Simulation summary

hexagonal Ni3MgB2 (P6422) was studied in r²SCAN, where its average Mg Bader charge equals 1.63 e, its average Ni Bader charge equals -0.30 e and its average B Bader charge equals -0.37 e.

hexagonal Ga3RhRu2Sc3 (P-62m) was studied in r²SCAN, where its average Sc Bader charge equals 1.54 e, its average Ru Bader charge equals -1.55 e, its average Rh Bader charge equals -1.20 e and its average Ga Bader charge equals -0.11 e.

monoclinic Ti5FeN6 (C2/m) was studied in r²SCAN, where its average Fe Bader charge equals 1.27 e, its average Ti Bader charge equals 1.89 e and its average N Bader charge equals -1.78 e.

orthorhombic TlLiCsI3 (Cmcm) was studied in r2SCAN+rVV10, where its average Cs Bader charge equals 0.82 e, its average Li Bader charge equals 0.89 e, its average Tl Bader charge equals 0.57 e and its average I Bader charge equals -0.76 e.

triclinic Au2Ag2Pd5 (P-1) was studied in r²SCAN, where its average Pd Bader charge equals -0.01 e, its average Ag Bader charge equals 0.20 e and its average Au Bader charge equals -0.16 e.

Within r²SCAN, Ti2Pd2Pt5 (C2/m) is found to have an average Ti Bader charge of 1.64 e, an average Pd Bader charge of -0.19 e and an average Pt Bader charge of -0.58 e.

Within r²SCAN, monoclinic In2AgBa2 (C2/m) is found to have an average Ba Bader charge of 1.12 e, an average Ag Bader charge of -0.83 e and an average In Bader charge of -0.70 e.

Within r²SCAN, tetragonal AgZr5 (P4/mmm) is found to have an average Zr Bader charge of 0.23 e and an average Ag Bader charge of -1.16 e.

Within r2SCAN+U, rhombohedral Fe2SiO4 (R-3) is found to have an average Fe Bader charge of 1.48 e, an average Si Bader charge of 3.30 e and an average O Bader charge of -1.56 e.

Within r2SCAN+rVV10, orthorhombic In4Se3S (Pmn21) is found to have an average In Bader charge of 0.90 e, an average Se Bader charge of -0.86 e and an average S Bader charge of -1.02 e.

Within r²SCAN, Cs3HSe2O8 phase III is found to have an average Cs Bader charge of 0.91 e, an average H Bader charge of 0.64 e, an average Se Bader charge of 2.92 e and an average O Bader charge of -1.15 e.

monoclinic Pd4NiFe (C2/m) was studied in r²SCAN, where its average Fe Bader charge equals 0.71 e, its average Ni Bader charge equals 0.18 e and its average Pd Bader charge equals -0.22 e.

orthorhombic Al3Sr7N2 (Cmmm) was studied in r²SCAN, where its average Sr Bader charge equals 1.29 e, its average Al Bader charge equals -1.65 e and its average N Bader charge equals -2.04 e.

orthorhombic CaTeO3 (Pca21) was studied in r2SCAN+rVV10, where its average Ca Bader charge equals 1.63 e, its average Te Bader charge equals 2.31 e and its average O Bader charge equals -1.31 e.

Ca2PdIn8 (P4/mmm) was studied in r²SCAN, where its average Ca Bader charge equals 1.29 e, its average Pd Bader charge equals -0.90 e and its average In Bader charge equals -0.21 e.

Within r²SCAN, Yb2YSbO6 (P21/c) is found to have an average Yb Bader charge of 1.69 e, an average Y Bader charge of 2.17 e, an average Sb Bader charge of 2.90 e and an average O Bader charge of -1.41 e.

monoclinic Sn2CoFe (P2/m) was studied in r²SCAN, where its average Fe Bader charge equals 0.08 e, its average Co Bader charge equals -0.31 e and its average Sn Bader charge equals 0.12 e.

Within r²SCAN, tetragonal Sn2Ni2Hf (P4/nmm) is found to have an average Hf Bader charge of 1.59 e, an average Ni Bader charge of -0.70 e and an average Sn Bader charge of -0.10 e.

Within r2SCAN+rVV10, monoclinic Ce2RbSbS8 (Cm) is found to have an average Rb Bader charge of 0.82 e, an average Ce Bader charge of 1.93 e, an average Sb Bader charge of 1.26 e and an average S Bader charge of -0.74 e.

tetragonal Ga3Ir4NbY2 (P-4m2) was studied in r²SCAN, where its average Y Bader charge equals 1.84 e, its average Nb Bader charge equals 1.28 e, its average Ir Bader charge equals -1.48 e and its average Ga Bader charge equals 0.32 e.

Within r²SCAN, MnNi2Pt6 (C2/m) is found to have an average Mn Bader charge of 1.06 e, an average Ni Bader charge of 0.45 e and an average Pt Bader charge of -0.33 e.

hexagonal Sn3Rh2Hf3 (P-62m) was studied in r²SCAN, where its average Hf Bader charge equals 1.55 e, its average Rh Bader charge equals -1.54 e and its average Sn Bader charge equals -0.53 e.

Li2Sn2S3 (C2/m) was studied in r²SCAN, where its average Li Bader charge equals 0.88 e, its average Sn Bader charge equals 1.04 e and its average S Bader charge equals -1.28 e.

monoclinic PdBa6S5 (C2/m) was studied in r2SCAN+rVV10, where its average Ba Bader charge equals 1.43 e, its average Pd Bader charge equals -1.27 e and its average S Bader charge equals -1.46 e.